Computed values

We ran r2SCAN+rVV10 on the reaction C4H12NSi* + NH3 → C4H14N2Si + H* at a full inhibitor layer of bis(dimethylamino)dimethylsilane (bound by SiMe2(NMe2)2 + H* → SiC4H12N* + C2H7N; 0.7 per nm²) on methylated a-SiO$_2$ slab modeling SiOCH, bearing 2.8 Si-CH$_3$ groups and 1.4 OH groups per nm² (surface cell area 1.45 nm²) (remark: one patch of a glass that a learned potential made; the slab may have a lower form) and found that its d$_{TS}$(Si–N) of the bond formed in the reaction is 1.92 Å, its d$_{TS}$(H–O) of the bond formed in the reaction is 1.80 Å, its N–H separation at the saddle point for the bond that breaks is 1.03 Å, its Si–O separation at the saddle point for the bond that breaks is 2.34 Å, its lower bound on the imaginary frequency along the reaction coordinate at the transition state is 129 cm^-1 and its zero-point energy difference between the transition state and the separated reactants is 0.15 eV.

We ran r2SCAN + Boltzmann transport with a constant mean free path on ε-hafnium(II) hydride (r2SCAN-relaxed structure) (remark: this method missed its lab check; the bands' parts of the mean Hall coefficient nearly cancel, so unequal scattering could change even its sign) and found that its ordinary R$_H$ (B ∥ a, B → 0, 295 K) is -1.64 ×10⁻¹⁰ m³/C, its initial slope dρ_H/dB of the ordinary Hall resistivity at 295 K for B ∥ c (negative if electron-like) is -8.45 ×10⁻¹⁰ m³/C and its ordinary Hall coefficient R$_0$ in the weak-field limit at 295 K, averaged over directions (negative for electron-like carriers) is -3.91 ×10⁻¹⁰ m³/C.

When a surface Ru atom (bonded to H and 9 Ru; 1.2 Å below the adsorbate-free surface's top heavy atom; one of 2 alike) beside reacted SiH3Cl (split into ClHSi (on O and Ru) and 2 × H (on Ru)) on O-precovered Ru(0001) (0.25 ML, hcp sites, 2×2) (coverage 0.99 × 10¹⁴ cm⁻²) is calculated with PBEsol ΔSCF on r2SCAN+rVV10 geometries (remark: its lab check passed, but had no case like this; other products may be lower), the Ru 3d5/2 binding energy (referenced to the Fermi level, calibrated to one measured line) is 279.57 eV and the Ru 3d5/2 chemical shift referenced to the substrate's own Ru 3d5/2 line is -0.42 eV.

When SiHN(CH$_3$)$_2$* → N(CH$_3$)$_2$* + SiH* on Mo(321) is calculated with harmonic transition-state theory on rev-vdW-DF2 (remark: this method missed its lab check on barriers; further bonds break past the saddle), the log10 of the rate constant of the forward reaction in s⁻¹ at 200 °C is 10.5, the log10 of the rate constant of the forward reaction in s⁻¹ at 300 °C is 11.0, the log10 of the rate constant of the forward reaction in s⁻¹ at 400 °C is 11.3 and the lg(k$_{rev}$/s⁻¹) at 300 °C, site-normalised, unit coverages is 3.6.

When gaseous Ni(C2H4)(CO)2 (name: dicarbonyl(ethylene)nickel) is calculated with ωB97X-D3(BJ), the Ni partial atomic charge (Hirshfeld) is 0.03 e, the Hirshfeld fragment charge q(C2H4) is -0.03 e and the charge per CO ligand (Hirshfeld) is 0.00 e.

When an O atom (bonded to 1 In and 2 Ga; 3.89 Å from the defect) at interstitial H (charge +1; as a hydroxyl; nearest metals Ga at 2.4 Å, Zn at 2.6 Å, Ga at 2.6 Å, In at 2.7 Å and In at 2.7 Å) in InGaZnO$_4$ (amorphous, quench rate = 270 K/ps) is calculated with HSE06 on r2SCAN geometries (remark: such values missed their lab check; a learned potential made the glass), the ¹⁷O quadrupolar coupling constant C_Q is 5.50 MHz.

When the gas-phase reaction SiH3(NC4H8) → SiH2 + pyrrolidine (NC4H8: pyrrolidino) is calculated with r2SCAN-D4//PBE0-D3(BJ) (remark: not checked against measurements; the saddle lies below the separated products), the ΔH‡ (298 K), one step is 255.3 kJ/mol.

We ran DFT-r2SCAN on diffusion of the Al self-interstitial along the Σ9 (221)[1-10] symmetric tilt grain boundary in CsCl-type NiAl (remark: not checked against measurements; the defect's lowest form includes an antisite, and might come apart) and found that its defect formation energy at the boundary minus that of the same defect in bulk NiAl is -5.06 eV.

We ran LAK on r2SCAN geometries on an In atom (bonded to 5 O; 3.57 Å from the defect) at an O vacancy holding one H (charge -1; as H on metal; the missing O was bonded to 2 In and 1 Ga; nearest metals Ga at 1.9 Å, In at 2.2 Å, In at 2.5 Å, In at 3.5 Å and In at 3.7 Å) in amorphous InGaZnO_x (In/Ga/Zn molar ratio 3/1/1) (remark: such values missed their lab check, which had only other elements; a learned potential made the glass; it may ionize in a larger cell; metals trap two of the electrons, and in HSE06 such forms are almost never as stable as charge +1) and found that its indium-115 quadrupolar coupling C_Q is 198 MHz.

We ran DFT-r2SCAN on a Zn atom (neighbours O at 1.87, 1.97, 1.98 and 2.01 Å; nearest metal Zn at 2.85 Å) in amorphous InGaZnO_x (In/Ga/Zn molar ratio 3/1/2) (melt-quench model no. 5, without defects) (remark: not checked against measurements; a learned potential made the glass) and found that its initial-state Zn 1s core-level shift (CLS) from the mean Zn binding energy in the defect-free film is -0.06 eV.

When interstitial boron in monoclinic hafnium(IV) oxide (net spin moment: 0 μB for charge -1, 1 μB for charge -2) is calculated with HISS (remark: one charge is never the lowest (negative U); such values missed their lab check), the energy released on relaxing charge state -1 from the equilibrium geometry of charge state -2 to its own is 1.63 eV, the S$_{HR}$ in charge state -1, from the geometry of charge state -2 is 46, the effective phonon energy at charge -1, -1/-2 configuration coordinate is 31 meV and the effective phonon energy at charge -2, -1/-2 configuration coordinate is 34 meV.

When a metal with a share of the trapped electrons at an O vacancy (charge 0) in amorphous InGaZnO_x (In/Ga/Zn molar ratio 4/2/3) is calculated with HSE06 ΔSCF on r2SCAN geometries (remark: not checked against measurements; a learned potential made the glass; some sites may ionize in a larger cell; some sites include a lasting rearrangement of the glass), the site-averaged In 3d CLS in 5-fold oxygen coordination (7 sites, site BE minus mean In BE in the defect-free film) is -0.45 eV.

We ran r2SCAN+rVV10 on the etch step F2(g) → F (on a further H) + F (on a further Si), with the surface's Si-H parted, which frees HF (the first reaction of F2 near the Si-Si back bond of (*Si)3SiF) on Si(111) whose top-layer Si atoms each carry one H (1.15 nm² supercell) (remark: not checked against measurements) and found that its reaction energy from the separated reactants to the product is -6.76 eV.

We ran r2SCAN+rVV10//rev-vdW-DF2 on the reaction CH$_3$CHCH$_2$(a) → CH$_3$CHCH(a) + H(a) on δ-Ni$_2$Si(100), Ni termination, b < a < c axis convention (remark: not checked against measurements) and found that its ΔE of reaction with adsorbates at infinite separation is 0.42 eV.

When the reaction RuO4 → RuO3* + O* at a full inhibitor layer of hexafluoroacetylacetone (enol) (bound by Hhfac → C5HO2F6* + ½ H2; 2.7 per nm²), less one molecule per cell, on clean (111) surface of copper (surface cell area 1.48 nm²) is calculated with r2SCAN+rVV10 (remark: not checked against measurements; an unconfirmed saddle; the inhibitors move aside, over an unknown barrier), the TS energy relative to separated reactants is -3.07 eV, the activation energy E$_a$ referenced to the adsorbed state is 0.69 eV and the ΔE‡ shift of the TS level by the inhibitor (inhibited − uninhibited, best site on each) is -0.26 eV.

We ran optB88-vdW//r2SCAN+rVV10 on the reaction C5H13O2Si* + H* → C3H8 + C2H6O2Si* at a full inhibitor layer of trimethoxy(propyl)silane (bound by Si(nPr)(OMe)3 + H* → SiC5H13O2* + CH4O; 1.6 per nm²) on amorphous Ta$_2$O$_5$ film surface with an areal OH density of 4.7/nm² (surface cell area 1.27 nm²) (remark: r2SCAN+rVV10 missed its lab check on layers' densities and losses; one patch of a glass that a learned potential made; the gaseous product is hardly bound there; the slab has a lower form) and found that its heat of reaction at the DFT energy level (ΔE), to adsorbed products is 1.22 eV.

When the gas-phase formation of IrClF$_5$ and HF from IrF$_6$ and HCl by protonolysis is calculated with ωB97M-V//ωB97X-D3(BJ) (remark: this method missed its lab check on activation energies; one step's saddle wasn't found in DFT; strong spin-orbit coupling is left out), the transition-state enthalpy at 298 K (relative to the separated reactants, quartet path, step 2 of 2) is 98.0 kJ/mol.

When the defect pair of copper and off-center fluorine, each replacing one aluminum atom, in aluminium (space group Fm-3m, no. 225) (cell with 108 lattice sites, actual separation 2.40 Å, nominal site separation 2.82 Å, no bridging host atom, F 2-fold coordinated to Al) is calculated with DFT-r2SCAN (remark: this method missed its lab check on indium's pairs in Cu and Ag; may include binding to the vacancy beside F; may not be converged with the k-mesh), the binding energy E$_b$ (positive values indicate an attractive interaction) is 0.113 eV.

When S bound to the Al vacancy in titanium monoaluminide (space group P4/mmm, no. 123) (S with 8 Ti and 4 Al neighbors) is calculated with DFT-r2SCAN (remark: not checked against measurements; run without spin, though r2SCAN would give the crystal moments), the E$_b$ of interstitial S to the vacancy (no ZPE, E$_b$ > 0 for attraction) is 3.22 eV and the ZPE-corrected binding energy of interstitial sulfur to the vacancy (positive for attraction) is 3.27 eV.

When the gas-phase dissociative ionization e⁻ + TiCp(NH2)3 → Ti(NH2)3⁺ + Cp + 2 e⁻ is calculated with PBE0-D3(BJ)//ωB97X-D3(BJ) (remark: not checked against measurements), the thermochemical onset at 0 K is 9.57 eV.

We ran r2SCAN + transition-state theory with a kT/h prefactor on an O vacancy near the interface of SiO$_2$ on 4H-SiC, polar (0001)/(000-1) faces (0.9 Å into the amorphous SiO2 from interface 1, the Si face, (0001), of 4H-SiC against SiO2, total charge +1, reaction: Si-H-Si → Si-Si + H on a nearby anion) (remark: one path at one site in one model; not checked against measurements) and found that its lg(k$_f$/s⁻¹), ZPE-corrected, at 125 °C is -16.7 and its lg(k$_f$/s⁻¹), ZPE-corrected, at 400 °C is -4.3.

We ran r2SCAN-D4//ωB97X-D3(BJ) on the gas-phase dissociative ionization e⁻ + AsHF2 → AsHF + F⁺ + 2 e⁻ (remark: not checked against measurements) and found that its thermochemical onset at 0 K is 22.11 eV.

We ran r2SCAN-D4//ωB97X-D3(BJ) on the gas-phase dissociative ionization e⁻ + MoCp(CO)2(NO) → MoCp(CO)2 + NO⁺ + 2 e⁻ (remark: not checked against measurements) and found that its thermochemical onset at 0 K is 13.37 eV.

When the formation of CH$_3$COOH and SiH(GeH$_3$)(SiH$_3$)(OGeH$_3$) from CH$_3$C(O)OOH and SiH(GeH$_3$)$_2$(SiH$_3$) in aqueous solution (1 M in pure H2O, no dissociation, no explicit solvent waters) is calculated with DLPNO-CCSD(T)/CBS//B3LYP-D4 plus ωB97M-V/SMD solvation (remark: checked against only a few measurements), the free energy of reaction ΔG$_r$ (T = 25 °C) is -412.8 kJ/mol.